Simulation summary

Task: estimate the r2SCAN+rVV10 result for an adsorbed Ta monomer on Rh(111) stretched biaxially by 1.5% (remark: not checked against measurements; the slab's magnetism may be an artefact).
Answer: hopping diffusion barrier in the easiest direction 0.423 eV